Simulation summary

| Compound | System | Functional | Remark | Result |
|---|---|---|---|---|
| bare Cu(110) surface | ordered monolayer of the thiol C12H26S (R-SH → RS* + ½ H2, R = dodecyl) | optB88-vdW on rev-vdW-DF2 geometries | not checked against measurements; without the metal adatoms that real thiolates bind; a thicker slab binds a little more weakly; a small difference, which magnifies errors | reaction energy per added molecule (on going from 3.72 to 4.46 per nm², negative if favourable) -3.4 eV; reaction energy per added molecule (on going from 4.46 to 5.58 per nm², negative if favourable) -2.9 eV |
| clean β-Ga2O3 (010) surface | ordered monolayer of the phosphonic acid C6H7O3P (R-PO(OH)2 → RPO3H* + H*, R = phenyl, H* on a surface anion) | BEEF-vdW on rev-vdW-DF2 geometries | not checked against measurements; the uncoated surface has a lower, rebuilt form; a small difference, which magnifies errors; at one density or more, protons moved, so the layer isn't quite the equation's product; at one density or more, includes a rearrangement of the surface | reaction energy per added molecule (on going from 1.46 to 2.91 per nm², negative if favourable) -2.9 eV; reaction energy per added molecule (on going from 2.91 to 4.37 per nm², negative if favourable) -1.5 eV |